With PBEsol on HSE06 geometries, we obtain for the N_O-N_O associate in hafnium oxide (space group Pca2₁) (charge -1, spin 1/2, on the O site with 3 Hf at a mean 2.10 Å and the O site with 4 Hf at a mean 2.18 Å, about C1 symmetry, nucleus: Hf with 6 O at 2.02 to 2.24 Å and 1 N at 2.17 Å, 2.17 Å from the atom with the most spin) (remark: this charge is never the stable one; the electron may be partly the host's own) a spin density integrated over the atom's Voronoi cell of 0.000 electrons.
With HSE06, we obtain for Cl on C's site next to P on Si's site in 4H-SiC (space group P63mc) (4H polytype, charge -1, spin 1/2, on the hexagonal site of C and the quasi-cubic site of Si, about C1 symmetry, nucleus: Si with 3 C at 1.83 to 1.84 Å and 1 Cl at 2.41 Å, with the most spin) a spin density integrated over the atom's Voronoi cell of 0.299 electrons, an atomic s spin population ρs (PAW sphere) of 0.012 electrons, an integrated p spin density inside the atomic PAW sphere of 0.117 electrons and a d-orbital spin population in the atom's PAW sphere of 0.018 electrons.